Simulation summary

formula; system; theory; remark; result
amorphous form of InGaZnO4; "O atom (bonded to 1 In, 1 Ga and 2 Zn; 3.36 Å from the defect) at an O vacancy (charge 0; the missing O was bonded to 2 Ga and 1 Zn; nearest metals Ga at 2.3 Å, Zn at 2.7 Å, Ga at 3.1 Å, Ga at 3.2 Å and Zn at 3.5 Å)"; HSE06 on r2SCAN geometries; "such values missed their lab check; a learned potential made the glass; includes a lasting rearrangement of the glass"; NQCC C_Q for ¹⁷O -2.12 MHz
amorphous In-Ga-Zn oxide (In:Ga:Zn = 1:4:1); "O atom (bonded to 3 Ga; 3.80 Å from the defect) at an O vacancy (charge +2; the missing O was bonded to 1 In and 2 Ga; nearest metals Ga at 1.7 Å, Ga at 2.1 Å, In at 2.8 Å, Zn at 3.0 Å and Ga at 3.4 Å)"; HSE06 on r2SCAN geometries; "such values missed their lab check; a learned potential made the glass"; NQCC C_Q for ¹⁷O 6.56 MHz
amorphous multicomponent oxide with In, Ga and Zn cations in a mole ratio of 5:1:3; O atom (bonded to 2 In and 1 Ga at 2.00 to 2.09 Å), quenched sample no. 4, free of defects; LAK on r2SCAN geometries; "such values missed their lab check; a learned potential made the glass"; NQCC C_Q for ¹⁷O 2.97 MHz
amorphous multicomponent oxide with In, Ga and Zn cations in a mole ratio of 2:1:1; "O atom (bonded to 3 In and 1 Ga; 3.89 Å from the defect) at interstitial H (charge +1; as a hydroxyl; nearest metals In at 2.6 Å, Ga at 2.6 Å, In at 2.6 Å, Ga at 2.6 Å and In at 2.9 Å)"; r²SCAN; "such values missed their lab check; a learned potential made the glass; includes a lasting rearrangement of the glass; the sign means little, as η is near 1"; "NQCC C_Q for ¹⁷O -1.28 MHz; EFG tensor asymmetry 0.98"
amorphous In-Ga-Zn oxide (In:Ga:Zn = 4:2:3); "O atom (bonded to 1 In, 1 Ga and 1 Zn; 2.67 Å from the defect) at interstitial H (charge -1; as H on metal; nearest metals Zn at 1.7 Å, Zn at 1.8 Å, In at 2.4 Å, In at 3.2 Å and Ga at 3.2 Å)"; LAK on r2SCAN geometries; "such values missed their lab check; a learned potential made the glass; usually not the lowest form at this charge; includes a lasting rearrangement of the glass"; NQCC C_Q for ¹⁷O 4.48 MHz
indium gallium oxide (amorphous, 3 In per 1 Ga); "O atom (bonded to 4 In; 3.04 Å from the defect) at an O vacancy holding one H (charge -1; as H on metal; the missing O was bonded to 3 In and 1 Ga; nearest metals Ga at 1.3 Å, In at 1.7 Å, In at 2.6 Å, In at 2.6 Å and In at 3.7 Å)"; r²SCAN; "such values missed their lab check; a learned potential made the glass; metals trap two of the electrons, and in HSE06 such forms are almost never as stable as charge +1"; "NQCC C_Q for ¹⁷O 2.03 MHz; EFG tensor asymmetry 0.61"
amorphous form of Ga2O3; "O atom (bonded to 4 Ga; 2.69 Å from the defect) at an O vacancy (charge 0; the missing O was bonded to 3 Ga; nearest metals Ga at 1.5 Å, Ga at 1.7 Å, Ga at 2.0 Å, Ga at 2.8 Å and Ga at 3.1 Å)"; r²SCAN; "such values missed their lab check; a learned potential made the glass"; "NQCC C_Q for ¹⁷O 2.95 MHz; EFG tensor asymmetry 0.44"
indium zinc oxide (amorphous, 2 In per 1 Zn); O atom (bonded to 3 In at 2.07 to 2.15 Å), quenched sample no. 1, free of defects; HSE06 on r2SCAN geometries; "such values missed their lab check; a learned potential made the glass"; NQCC C_Q for ¹⁷O 2.94 MHz
amorphous multicomponent oxide with In, Ga and Zn cations in a mole ratio of 1:1:2; "O atom (bonded to 1 In, 1 Ga and 1 Zn; 2.34 Å from the defect) at interstitial H (charge -1; as H on metal; nearest metals Ga at 1.6 Å, Zn at 1.9 Å, Zn at 2.3 Å, In at 3.0 Å and Zn at 3.2 Å)"; LAK on r2SCAN geometries; "such values missed their lab check; a learned potential made the glass; usually not the lowest form at this charge; includes a lasting rearrangement of the glass"; NQCC C_Q for ¹⁷O 6.01 MHz
amorphous multicomponent oxide with In, Ga and Zn cations in a mole ratio of 4:1:1; O atom (bonded to 4 In and 1 Zn at 2.02 to 2.46 Å), quenched sample no. 3, free of defects; HSE06 on r2SCAN geometries; "such values missed their lab check; a learned potential made the glass; the sign means little, as η is near 1"; NQCC C_Q for ¹⁷O 1.00 MHz
gallium zinc oxide (amorphous, 5 Ga per 1 Zn); "O atom (bonded to 3 Ga; 2.80 Å from the defect) at an O vacancy holding two H (charge +2; as one H on metal and a hydroxyl; the missing O was bonded to 2 Ga and 2 Zn; nearest metals Ga at 1.8 Å, Zn at 2.2 Å, Ga at 2.3 Å, Zn at 2.5 Å and Ga at 3.2 Å)"; LAK on r2SCAN geometries; "such values missed their lab check; a learned potential made the glass"; NQCC C_Q for ¹⁷O 6.02 MHz
amorphous In-Ga oxide (In:Ga = 1:1); "O atom (bonded to 2 In and 2 Ga; 3.08 Å from the defect) at an O vacancy (charge +2; the missing O was bonded to 2 In and 1 Ga; nearest metals Ga at 2.5 Å, In at 2.5 Å, In at 2.6 Å, Ga at 2.7 Å and In at 3.4 Å)"; r²SCAN; "such values missed their lab check; a learned potential made the glass; the sign means little, as η is near 1"; "NQCC C_Q for ¹⁷O 2.85 MHz; EFG tensor asymmetry 0.98"
amorphous multicomponent oxide with In, Ga and Zn cations in a mole ratio of 1:2:1; "O atom (bonded to 3 Ga and 1 Zn; 3.45 Å from the defect) at an O vacancy holding one H (charge -1; as H on metal; the missing O was bonded to 3 Ga; nearest metals Ga at 1.4 Å, Zn at 2.0 Å, Ga at 2.3 Å, Zn at 3.0 Å and Ga at 3.2 Å)"; r²SCAN; "such values missed their lab check; a learned potential made the glass; metals trap two of the electrons, and in HSE06 such forms are almost never as stable as charge +1; the sign means little, as η is near 1"; "NQCC C_Q for ¹⁷O -2.26 MHz; EFG tensor asymmetry 0.90"
indium gallium oxide (amorphous, 1 In per 2 Ga); "O atom (bonded to 2 In and 1 Ga; 2.55 Å from the defect) at an O vacancy holding one H (charge -1; as H on metal; the missing O was bonded to 2 In and 2 Ga; nearest metals Ga at 1.9 Å, Ga at 2.4 Å, In at 2.5 Å, In at 2.6 Å and In at 2.7 Å)"; HSE06 on r2SCAN geometries; "such values missed their lab check; a learned potential made the glass; metals trap two of the electrons, and in HSE06 such forms are almost never as stable as charge +1"; NQCC C_Q for ¹⁷O 5.70 MHz
amorphous multicomponent oxide with In, Ga and Zn cations in a mole ratio of 3:1:1; O atom (bonded to 3 In at 2.07 to 2.25 Å), quenched sample no. 4, free of defects; r²SCAN; "such values missed their lab check; a learned potential made the glass"; "NQCC C_Q for ¹⁷O 4.86 MHz; EFG tensor asymmetry 0.61"
amorphous multicomponent oxide with In, Ga and Zn cations in a mole ratio of 2:3:1; O atom (bonded to 1 In, 1 Ga and 2 Zn at 1.88 to 2.15 Å), quenched sample no. 1, free of defects; r²SCAN; "such values missed their lab check; a learned potential made the glass"; "NQCC C_Q for ¹⁷O 3.12 MHz; EFG tensor asymmetry 0.80"
gallium zinc oxide (amorphous, 1 Ga per 5 Zn); "O atom (bonded to 1 Ga and 3 Zn; 3.18 Å from the defect) at interstitial H (charge -1; as a hydroxyl; nearest metals Zn at 2.3 Å, Zn at 2.4 Å, Ga at 2.5 Å, Zn at 2.5 Å and Zn at 2.6 Å)"; LAK on r2SCAN geometries; "such values missed their lab check; a learned potential made the glass; it may ionize in a larger cell; metals trap two of the electrons, and in HSE06 such forms are almost never as stable as charge +1; includes a lasting rearrangement of the glass"; NQCC C_Q for ¹⁷O -3.32 MHz
indium zinc oxide (amorphous, 5 In per 1 Zn); O atom (bonded to 3 In at 2.03 to 2.08 Å), quenched sample no. 1, free of defects; HSE06 on r2SCAN geometries; "such values missed their lab check; a learned potential made the glass"; NQCC C_Q for ¹⁷O 5.21 MHz
amorphous multicomponent oxide with In, Ga and Zn cations in a mole ratio of 1:1:4; "O atom (bonded to 3 In and 1 Ga; 2.67 Å from the defect) at an O vacancy (charge 0; the missing O was bonded to 1 In, 1 Ga and 1 Zn; nearest metals In at 1.9 Å, Zn at 2.0 Å, Ga at 2.0 Å, Zn at 3.2 Å and Zn at 3.3 Å)"; LAK on r2SCAN geometries; "such values missed their lab check; a learned potential made the glass; it may ionize in a larger cell"; NQCC C_Q for ¹⁷O -3.35 MHz
indium zinc oxide (amorphous, 1 In per 2 Zn); O atom (bonded to 1 In and 3 Zn at 1.96 to 2.30 Å), quenched sample no. 2, free of defects; HSE06 on r2SCAN geometries; "such values missed their lab check; a learned potential made the glass"; NQCC C_Q for ¹⁷O 4.99 MHz
amorphous multicomponent oxide with In, Ga and Zn cations in a mole ratio of 1:3:6; "O atom (neighbours Ga at 1.81 Å (which has 4 O), Zn at 1.88 Å (4 O), Zn at 1.91 Å (4 O); 2.96 Å from the defect) at an O vacancy (charge +2; the missing O was bonded to 1 Ga and 3 Zn; nearest metals Zn at 2.0 Å, Zn at 2.5 Å, Zn at 2.7 Å, Ga at 2.8 Å and Ga at 3.1 Å)"; HSE06 on r2SCAN geometries; "such values missed their lab check; a learned potential made the glass; includes a lasting rearrangement of the glass; the sign means little, as η is near 1"; "NQCC C_Q for ¹⁷O 4.47 MHz; EFG tensor asymmetry 0.92"
amorphous multicomponent oxide with In, Ga and Zn cations in a mole ratio of 2:1:2; "O atom (bonded to 2 In and 1 Ga; to 3 In and 1 Ga without the defect; 2.61 Å from the defect) at an O vacancy holding one H (charge -1; as H on metal; the missing O was bonded to 3 In and 1 Ga; nearest metals Ga at 1.6 Å, In at 2.2 Å, In at 2.4 Å, In at 2.5 Å and Ga at 3.4 Å)"; r²SCAN; "such values missed their lab check; a learned potential made the glass; it may ionize in a larger cell; metals trap two of the electrons, and in HSE06 such forms are almost never as stable as charge +1; includes a lasting rearrangement of the glass; the sign means little, as η is near 1"; "NQCC C_Q for ¹⁷O 5.21 MHz; EFG tensor asymmetry 0.98"
amorphous In-Ga-Zn oxide (In:Ga:Zn = 10:1:1); O atom (bonded to 4 In at 2.16 to 2.19 Å), defect-free, quenched sample 1; r2SCAN with semicore states; "such values missed their lab check; a learned potential made the glass"; NQCC C_Q for ¹⁷O -1.44 MHz
indium gallium oxide (amorphous, 1 In per 5 Ga); O atom (bonded to 3 Ga at 1.89 to 1.94 Å), quenched sample no. 1, free of defects; r²SCAN; "such values missed their lab check; a learned potential made the glass"; "NQCC C_Q for ¹⁷O 4.36 MHz; EFG tensor asymmetry 0.27"